TiAg2Al [P4/mmm], on the lattice of TiCu2Al by HISS → min. optical phonon freq. at Γ (imag. as negative) 131.1 cm-1
Mg2CdSn3O6 [Cm, monoclinic] by r²SCAN → ΔEf -1.8 eV/atom
Nb2IrAl5 [C2/m, monoclinic] by optB88-vdW → D(E) averaged from about 0.2 eV below to about 0.2 eV above EF 0.565 states/eV per atom
In3PAsSb [Pm], -2.4% uniaxial strain along [100] by SOGGA → R at 589 nm 40.67 %, n(589 nm) 3.897, n(193 nm) 0.867, k at 193 nm 2.219